First-principles data

bare amorphous HfO2, surface Hf atom (bonded to 5 O, and to Cl of the adsorbate; 1.7 Å below the adsorbate-free surface's top heavy atom) beside reacted SiMe3Cl (split into C3H9Si (on O) and Cl (on Hf)), coverage 0.84 per nm²; r2SCAN ΔSCF on r2SCAN+rVV10 geometries (remark: its lab check passed, but had no case like this; one small patch, and a learned potential made the glass; other products may be lower; less sure for a transition metal in a compound); ΔEB(Hf 4f7/2) relative to the substrate line 0.25 eV; initial-state component of the Hf 4f7/2 binding energy shift with respect to the substrate line 0.24 eV; final-state term of ΔEB(Hf 4f7/2) relative to the substrate peak 0.01 eV